Simulation summary

r2SCAN meta-GGA run on Mg2MnCdSeTe3 (Pm) (remark: not the ground state) finished: average electron effective mass = 0.17 mₑ
DFT-LDA run on ordered Sn0.25Ge0.75S (Pmmm) finished: near-Fermi-level density of states (DOS, window half-width ≈ 0.2 eV) = 0.028 states/eV per atom
r2SCAN+D3(BJ) run on C12H16Cl2AuN4O8 (P-1) (remark: doubtful: two programs disagree under rVV10) finished: calculated VBM–CBM gap = 0.00 eV
HSE06 hybrid DFT run on KSiO2H (Cmcm), constrained to the KCO2H lattice finished: calculated min. direct gap = 3.550 eV